{"formula": "4H-carborundum", "sg": "P6₃mc", "case": "complex formed by a magnesium-for-silicon substitution and a fluorine-for-carbon substitution, 4H polytype, charge -1, Cs symmetry, atom: the defect's F, with 1 Si and 1 Mg as neighbours", "xc": "r²SCAN", "valence angle ∠(Si–F–Mg) [°]": 148}